At the transition-state theory on HSE06-D3(BJ)//r²SCAN+rVV10 level, the etch step (*Si)SiBr3 + Br2(g) → *SiBr + SiBr4(g) (Br2 breaking the last Si-Si back bond) on Si(111), with one H on each top Si atom (1.15 nm² cell) (remark: r2SCAN+rVV10 missed its lab check on barriers; a lower path may exist) shows a log10 of the rate per vacant site in s⁻¹ for barrier crossing from the gas phase, 1 Torr and 25 °C of -18.2, a log10 of the rate per vacant site in s⁻¹ for barrier crossing from the gas phase, 1 Torr and 250 °C of -9.5, a log10 of the rate per vacant site in s⁻¹ for barrier crossing from the gas phase, 1 Torr and 600 °C of -4.8, a log10 of the rate coefficient in s⁻¹ for crossing the activation barrier from the adsorbed state, 25 °C of -14.3, a log10 of the rate coefficient in s⁻¹ for crossing the activation barrier from the adsorbed state, 250 °C of -2.9 and a log10 of the rate coefficient in s⁻¹ for crossing the activation barrier from the adsorbed state, 600 °C of 3.2.